Calculated properties

Crystal, Space group, Method, Bulk modulus B0 [GPa]
intermetallic Cu2Au3Sn, C2/m, PBEsol, 104
Hf2SnSe4Te2, P3m1, rVV10, 31
lithium yttrium bismuth telluride (Li2YBiTe4), P2/m, PBEsol, 35
barium zinc oxide (Ba3ZnO), Pm-3m, MACE-MPA-0 (machine-learned potential), 27